DFT results

Q: What does PBEsol give for the (010) surface of In2Ga3As2Sb3 in Imm2 (8.6 Å film)?
A: The conduction band minimum below the vacuum level is 4.15 eV.

Q: What does TPSS give for a free-standing 2D crystal of Sn3TeSeS4?
A: The enthalpy of mixing from the two-dimensional end members Sn3Se2S4 and Sn3Te2S4 of the same structure type is 3.628 meV/atom.

Q: What does MS-PBEl give for a neutral carbon interstitial (C_i) in ZrOsAs in P31m (27-atom supercell, referenced to the pure elements) (remark: doubtful: it includes the strain energy of another functional's geometry)?
A: The E_f is 1.25 eV.

Q: What does PBEsol give for MoCoGe in Pnma?
A: The ΔE_f is -0.22 eV atom⁻¹.

Q: What does rMS-RPBEl give for a (10-10) thin film of BaGa5 (~8 Å thick, outermost Ga replaced by Au) (remark: doubtful)?
A: The average DOS within approximately ±0.2 eV of the Fermi level is 0.406 states/eV per atom.

Task: estimate the PBEsol result for a neutral copper vacancy defect (v_Cu) in Cu2InO4 in I41/a (28-atom supercell).
Answer: average DOS within approximately ±0.4 eV of the Fermi level 0.275 states/eV per atom, net magnetic moment of the simulation cell (spin only) 0.000 Bohr magnetons and maximum site-projected spin moment 0.000 Bohr magnetons

Q: What does HLE17 give for a free-standing 2D crystal of ZrS2I2?
A: The ionization potential is 7.65 eV.

Q: What does HSE06 give for a neutral silicon vacancy defect (v_Si) (next to 1 Ge and 3 Si) in ordered Ge0.25Si0.75 in Pmmn (in the silicon-rich limit, using a cell of 32 atoms) (remark: doubtful: it includes the strain energy of another functional's geometry)?
A: The E_f is 4.33 eV.

Q: What does PBEsol give for a (100) thin film of AuIn8Bi2 (≈8-Å-thick layer with the outermost In substituted by Ag, indices in the ordered crystal's lattice basis) (remark: doubtful)?
A: The average DOS within approximately ±0.2 eV of the Fermi level is 0.481 states/eV per atom.

Q: What does PBEsol give for Ca2Mg6Y in P6/mmm (remark: doubtful)?
A: The average DOS within approximately ±0.2 eV of the Fermi level is 0.843 states/eV per atom.

Q: What does r2SCAN give for a (10-11) thin film of Rb2HfCl6 (slab thickness ca. 12 Å, Miller indices {111} in the underlying cubic lattice, Cs substitution at the outermost Rb positions)?
A: The ionization potential is 7.03 eV.

Q: What does HSE06 give for a neutral magnesium vacancy defect (v_Mg) (next to 1 Ca, 10 Mg and 1 Zr) in CaMg14Zr in P-6m2 (32-atom supercell) (remark: doubtful)?
A: The average DOS within approximately ±0.4 eV of the Fermi level is 0.433 states/eV per atom.

Q: What does HSE06+D3 give for a free-standing 2D crystal of PbCdI4 in C2/m (2 monolayers)?
A: The theoretical minimum direct band gap is 3.262 eV and the harmonic mean of the directional hole effective masses is 0.824 mₑ.

Task: estimate the PBEsol0 result for Li2HgBr4 in I-4.
Answer: second-order elastic constant C44 7.67 GPa, ν_H 0.314, polycrystalline longitudinal sound velocity 2.102 km s⁻¹, transverse wave speed c_T in a polycrystalline solid 1.095 km s⁻¹ and elastic-constant Debye temperature T_D 119.7 K

Task: estimate the r2SCAN result for a neutral germanium antisite on the sulfur site (Ge_S) (site 4 of 4) in KLaGeS4 in P21 (28-atom supercell, referenced to the pure elements).
Answer: E_f 4.05 eV

Q: What does r2SCAN give for YSi3 in I4/mmm?
A: The cell parameter a is 7.211 angstrom and the c-axis length is 10.86 angstrom.

Q: What does HISS give for the (11-20) LaAuAs surface in P3m1 (11.0 Å thick film)?
A: The average DOS within approximately ±0.2 eV of the Fermi level is 0.175 states/eV per atom.

Q: What does OFR2 give for the (100) In3Al2PAs4 surface in Imm2 (4.1 Å thick film)?
A: The ionization potential is 5.29 eV.

Task: estimate the r2SCAN result for a lead-for-antimony substitution (Pb_Sb) in Sc4CuC2Sb in P-6m2 (1/4 substitution) (remark: doubtful: the cells may differ in a second way, such as a distortion that only some of them made, so their differences needn't come from the stated change).
Answer: average bond length at the dopant site (12 nearest neighbors) 3.261 angstrom

Task: estimate the PBEsol result for Mg7AuC12 in P1 (pair in the close arrangement).
Answer: pair binding energy (negative = bound) -0.454 eV

Q: What does r2SCAN give for the (001) surface of YRe4Si2 in P42/mnm (10.3 Å film)?
A: The average nearest-neighbour interatomic distance is 2.504 angstrom, the slab thickness between the outermost nuclei is 8.436 angstrom and the smallest interatomic separation is 2.361 angstrom.

Q: What does TM give for a neutral lithium interstitial (Li_i) in K4CdCl6 in R-3c (44-atom supercell) (remark: doubtful: the moment doesn't fit the electron count, so bands are partly filled on this k-mesh)?
A: The net magnetic moment of the simulation cell (spin only) is 0.750 Bohr magnetons and the maximum site-projected spin moment is 0.122 Bohr magnetons.

Q: What does PBEsol give for Sc3Zr3MnBi2 in P-62m?
A: The total magnetic moment per atom is 0.13 Bohr magnetons per atom.

Q: What does HSE06 give for a neutral C vacancy in TiCrAlC in P-6m2 (32-atom cell, from the pure elements) (remark: doubtful: it includes the strain energy of another functional's geometry)?
A: The E_f is -2.96 eV.